DFT results

CBr2OS (P2_1/c, No. 14), using the CCl2OS cell parameters by HSE06+D3(BJ) → computed bandgap energy 3.7 eV
CuAs3O8 (C2/m) by MACE-MPA-0 (machine-learned potential) (remark: without LO-TO splitting) → highest optical phonon frequency at Γ 873 1/cm
Mo2W5 (R-3m) by EAM (force field) → volume 16 Å3/atom
ZrTiCo2 (Fm-3m, No. 225), -2.4% biaxial (111) strain at constant perpendicular cell length by r2SCAN → average nearest-neighbor distance ⟨dNN⟩ 2.630 Å, shortest Zr–neighbor distance in the first coordination shell 2.637 Å, maximum distance from Zr to its first-shell neighbors 2.675 Å
Nb2W7 (P-3m1, No. 164) by PBEsol → ΔHf -0.1 eV per atom
BaCrF6 (R-3m, No. 166), spins antiparallel between neighbouring (10-10) planes by PBEsol → largest single-site spin moment (m_max) 1.890 μ_B, energy relative to the FM-initialized state 23.04 meV per Cr atom
Mg2AgAlTe4 (I-42m, No. 121), (100) biaxial strain, ε = -0.5% by r2SCAN+rVV10 → volume 32 Å3/atom
PbGe4Se3Te2 (I4mm) by r2SCAN → volume 27 Å3/atom
Sc4RuNi2Zn (R-3m) by r2SCAN → ΔHf -0.5 eV per atom
CrTe2 (Pnnm, No. 58) by PBEsol (remark: not the ground state) → maximum distance from Cr to its first-shell neighbors 2.639 Å
CaPb2Te3 (Immm), on the lattice of CaSn2Te3 by PBEsol → electron effective mass m* 0.15 m₀
Pt2Li (Fd-3m, No. 227) by PBEsol → ΔHf -0.4 eV per atom
SrZrWO6 (P312, No. 149) by TASK → electron effective mass m* 3.02 m₀
Pu3Pb (P4mm, No. 99) by PET-OMat-S (machine-learned potential) → ΔHf -0.2 eV per atom
TiAg (I4_1/amd, No. 141) by r2SCAN → computed bandgap energy 0.0 eV
rocksalt NiO, spins antiparallel between neighbouring (001) planes by r2SCAN → magnetic moment 0.0 μ_B/atom
BaCrS2 (P4/nmm), spins 90° spiral by PBEsol → average nearest-neighbor distance ⟨dNN⟩ 2.539 Å
Rb2AgCuTe2 (P-6m2, No. 187), using the K2AgCuTe2 cell parameters by r2SCAN50 → computed bandgap energy 4.0 eV
CsRbCaH4 (Cmcm, No. 63) by r2SCAN → volume 22 Å3/atom
Fe2GaC (P6_3/mmc, No. 194) by r2SCAN (remark: not the ground state) → magnetic moment 0.8 μ_B/atom
Ga7P3As3Sb (Imm2, No. 44) by TM → electron effective mass m* 0.09 m₀
Cu2CdO4 (I41/a), +3% biaxial strain in the (001) plane by HSE06 → a-axis length 5.869 Å, c 9.073 Å, calculated density 6.451 g/cc, average nearest-neighbor distance ⟨dNN⟩ 1.899 Å, shortest Cu–neighbor distance in the first coordination shell 1.825 Å, maximum distance from Cu to its first-shell neighbors 1.831 Å
Ga5NP4 (Imm2, No. 44) by r2SCAN → ΔHf -0.4 eV per atom
fluorite-type MgH2 by PBEsol → K0 62 GPa; vs experiment: MgH2 (PbO2 type): bulk modulus = 44 GPa